| compound | system | theory | remark | quadrupole coupling C_Q of ⁶⁷Zn [MHz] | field-gradient asymmetry η |
|---|---|---|---|---|---|
| amorphous oxide with a metal composition of In:Ga:Zn = 1:1:4 | Zn atom (bonded to 3 O at 1.83 to 1.96 Å), defect-free, quenched sample 5 | DFT-r2SCAN | such values missed their lab check; a learned potential made the glass | 56.5 | 0.49 |